Formula & Symmetry & System & Theory & Result \\
\hline
TiSnS4 & - & two-dimensional structure, +1% in-plane biaxial strain & HSE06 & calculated minimum direct band gap 1.577 eV \\
La2YTaO7 & No. 65 & P = 10 GPa & SCAN & cell volume per atom 13.7 Å³/atom \\
BiVSe4 & No. 11 & starting from the P21 structure & LDA & cell volume per atom 29.4 Å³/atom \\
VPtS2Se2 & C2/m & - & PBE+D3(BJ) & electronic density of states near the Fermi level (within about 0.2 eV) 0.382 states/eV per atom; spin polarization around the Fermi energy 63.56 %; maximum atom-resolved spin moment 1.102 Bohr magnetons \\
Pb2SSe & - & two-dimensional structure, uniaxial Δa/a0 = +1%, with a the shortest lattice vector & PBEsol & energy relative to the unstrained structure 0.499 meV atom⁻¹; σ2D (uniaxial, tensile positive) 0.353 N/m \\
HfZrSnSe6 & - & two-dimensional structure & HSE06 & calculated minimum direct band gap 1.266 eV \\
WMoO6 & No. 11 & P21/m ordered phase, 0% dissimilar pairs & LDA & calculated band gap Eg 1.02 eV \\
LaBiAl2O6 & No. 155 & - & PBEsol & electron effective mass m* 0.32 m₀ \\